Computed values

Task: estimate the r2SCAN+rVV10//rev-vdW-DF2 result for AlH(CH3) adsorbed on Al-terminated θ-CuAl2(001) precovered with 2.2 acac per nm² (1.83 nm² cell, acac: acetylacetonate) (remark: the same calculation in rev-vdW-DF2 missed its lab check on clean surfaces; the surface itself rearranges; the layer has a lower arrangement that the search missed; the clean surface's cell may differ in width).
Answer: change in adsorption energy relative to the clean surface (positive = weaker binding) -0.43 eV

Q: What does RPBE//r2SCAN+rVV10 give for the ligand transfer O* + TiF4 → O-TiF3* + F*, which hands F to a top Hf atom (originally bonded to 5 O) on bare a-HfO2 (periodic surface cell, 1.19 nm² in area) (remark: not checked against measurements; a ligand has nearly transferred in the adsorbed state; one patch of a glass that a learned potential made)?
A: The E_ads before reaction (negative = bound) is -1.56 eV.

Task: estimate the scalar-relativistic Hartree-Fock result for a pair of neutral Cu and Rb atoms in vacuum (lowest potential curve found, separated-atom asymptote set to zero) (remark: not checked against measurements).
Answer: E_int at R = 0.25 Å 10888.2 eV, E_int at R = 0.3 Å 7113.7 eV, E_int at R = 0.35 Å 4716.3 eV, E_int at R = 0.4 Å 3280.2 eV, E_int at R = 0.45 Å 2361.8 eV and E_int at R = 0.5 Å 1718.8 eV

Task: estimate the ωB97M-V//ωB97X-D3(BJ) result for the gas-phase ion-pair formation e⁻ + ZnMe(vinyl) → ZnMe⁺ + C2H3⁻ + e⁻ (remark: not checked against measurements).
Answer: 0 K thermochemical limit for the reaction 10.05 eV

Q: What does CCSD(T)//ωB97X-D3(BJ) give for the dissociative attachment process e + IrO2Br → O + IrOBr⁻ in the gas phase (remark: not checked against measurements; a large triples correction; a ground state's spin is unsure; spin-contaminated)?
A: The 0 K thermochemical limit for the reaction is 2.38 eV.

Q: What does r2SCAN+rVV10 give for adsorbed BBr3 on alpha-cristobalite SiO2(101), 4.9 single SiOH/nm² (intact molecule, surface coverage 0.61 nm^-2) (remark: this method missed its lab check)?
A: The adsorption energy, negative when adsorption is favourable is -0.80 eV.

Q: What does optB86b-vdW give for a parallel bilayer of H-MoTe2 in AbA AbA stacking (biaxially strained by -2%, stacking written from the bottom layer up, anion sites capitalized) (remark: not checked against measurements; sensitive to the choice of valence shells)?
A: The energy difference ΔE with respect to the AbA BcB stacking order is 82.54 meV per unit cell and the vertical distance between the nearest atomic planes of adjacent layers is 4.172 Å.

Task: estimate the DFT-r2SCAN result for monoclinic Hf0.5Zr0.5O2, space group P21/c, doped with gadolinium (6.25% of cation sites) and containing 1.56% compensating oxygen vacancies (-3% biaxial strain relative to the polar phase's (001) plane, lowest-energy orientation for this phase, one Hf15Zr15Gd2O63 SQS cell) (remark: not checked against measurements).
Answer: smallest pseudocubic lattice constant 4.918 Å, median of the three pseudocubic lattice parameters 5.126 Å and largest of the three pseudocubic cell lengths 5.476 Å